Simulation summary

Task: estimate the AM05 result for the (110) surface of NiAu4Cu5 (space group P4/mmm) (6.2 Å film).
Answer: mean density of states in a window of roughly ±0.2 eV centred on EF 0.494 states/eV per atom

Q: What does r2SCAN+D3(BJ)+SOC give for orthorhombic HfGe(110) surface (space group No. 63) (10.4 Å thin film)?
A: The mean density of states in a window of roughly ±0.2 eV centred on EF is 0.503 states/eV per atom.

Task: estimate the r²SCAN result for a (010)-oriented slab of Ni5Si (thickness ≈ 11 Å, Co substituted for the outermost Ni).
Answer: mean density of states in a window of roughly ±0.2 eV centred on EF 0.751 states/eV per atom, spin polarisation in the vicinity of the Fermi level -50.69 % and largest atomic spin magnetic moment 1.852 μB

Task: estimate the DFT-LDA result for V3Al (space group P4/mmm).
Answer: mean density of states in a window of roughly ±0.2 eV centred on EF 0.775 states/eV per atom and mean Fermi speed 2.736 10⁵ m/s

Task: estimate the mBEEF result for the (001) surface of CaNiSi2 (space group Cmcm) (7.8 Å film).
Answer: mean density of states in a window of roughly ±0.2 eV centred on EF 0.476 states/eV per atom

Task: estimate the BEEF-vdW result for tetragonal Sc2ZrIn(100) surface (space group No. 139) (13.1 Å thin film).
Answer: mean density of states in a window of roughly ±0.2 eV centred on EF 1.627 states/eV per atom

Q: What does DFT-LDA give for MnCo5 (space group P4/mmm) (remark: doubtful)?
A: The mean density of states in a window of roughly ±0.2 eV centred on EF is 1.514 states/eV per atom, the spin polarisation in the vicinity of the Fermi level is -21.83 % and the largest atomic spin magnetic moment is 1.494 μB.

Q: What does HSE give for hexagonal Mg4IrRhGe2(11-20) surface (space group No. 187) (10.7 Å thin film)?
A: The mean density of states in a window of roughly ±0.2 eV centred on EF is 0.343 states/eV per atom.

Q: What does DFT-LDA give for orthorhombic MnAl2 (space group No. 70)?
A: The mean density of states in a window of roughly ±0.2 eV centred on EF is 0.438 states/eV per atom, the spin polarisation in the vicinity of the Fermi level is -74.94 % and the largest atomic spin magnetic moment is 1.089 μB.

Q: What does HSE give for tetragonal La2AsSe(001) surface (space group No. 141) (12.1 Å thin film)?
A: The mean density of states in a window of roughly ±0.2 eV centred on EF is 0.318 states/eV per atom.

Task: estimate the optB88-vdW result for rhombohedral MgLaPd2(10-10) surface (space group No. 166) (7.8 Å thin film).
Answer: mean density of states in a window of roughly ±0.2 eV centred on EF 0.484 states/eV per atom

Task: estimate the DFT-LDA result for orthorhombic Co4PtNi(110) surface (space group No. 25) (8.2 Å thin film).
Answer: mean density of states in a window of roughly ±0.2 eV centred on EF 1.150 states/eV per atom, spin polarisation in the vicinity of the Fermi level -68.50 % and largest atomic spin magnetic moment 1.747 μB